C6 Nb2 Ta3 V1 (010) (C2/m), 9.3 Å film by r2SCAN+SOC (remark: doubtful: it includes the strain energy of another functional's geometry) -> surface energy 3.3 J/m2
ordered PdIn0.5Al0.5 (110) (P4/mmm), 8.6 Å film by r2SCAN+SOC -> computed band gap 0.0 eV
BaLaPd2Sb2 (P-3m1), (11-20) surface, 4.6 Å film by r2SCAN meta-GGA -> surface energy 0.9 J/m2
Ba1 S3 (100) (Aea2), 3.4 Å film by HISS -> ionization energy 5.0 eV
tetragonal VIr, Ga replacing Ir (Ga_Ir), 25% Ga by AM05 -> density of states within about 0.4 eV of the Fermi level 0.950 states/eV per atom
Hf1 Pd5 Zn1 (P4/mmm), neutral Pd vacancy defect (Vac_Pd) (12-fold site), 28-atom cell by HSE06 hybrid DFT -> density of states within about 0.4 eV of the Fermi level 0.282 states/eV per atom
ordered ZrIn0.5Al0.5 (I-4m2) by DFT-LDA -> density of states within about 0.4 eV of the Fermi level 0.651 states/eV per atom
Ag2 Ge1 Hg1 S2 Se2 (Fmm2), Bi replacing Se (Bi_Se), 1 in 8 by r2SCAN+SOC (remark: doubtful: it includes the strain energy of another functional's geometry) -> substitution energy 1.4 eV
Ca2 Cr1 N3 (100) (P-1), 14.1 Å film by HISS -> electron affinity 1.2 eV
Ag3 Au1 (010) (Cmcm), 9.9 Å film by rMS-RPBEl -> work function 4.4 eV
Nb1 O4 Sr2 (100) (I4/mmm), 4.0 Å film by TASK (remark: doubtful) -> work function 2.2 eV
elpasolite Rb2NaCrF6 (110), 8.9 Å film by r2SCAN+rVV10 -> net moment 0.3 μB/atom
As2 Ga5 N2 Sb1 (R3m), Sn replacing As (Sn_As) (site 1 of 2), 1 in 8 by r2SCAN meta-GGA -> substitution energy 1.9 eV
Al2 Ir1 Mg4 Pt1 (P-6m2), Mn replacing Mg (Mn_Mg) (next to 3 Al, 3 Ir, 4 Mg and 1 Pt), 1 in 16 by BLYP -> density of states within about 0.4 eV of the Fermi level 0.430 states/eV per atom, spin polarisation near the Fermi level -0.36 %, net spin moment of the cell 3.261 μB, largest spin moment on one atom 3.418 μB
ordered In0.6Ga0.4N (R3m), S replacing N (S_N) (site 3 of 5), 20% S by HSE06 hybrid DFT (remark: doubtful) -> net spin moment of the cell 0.000 μB, largest spin moment on one atom 0.000 μB
Al1 Ni5 Se2 (I4/mmm), two-dimensional crystal, 1 layer by HSE06+D3(BJ) -> work function 5.0 eV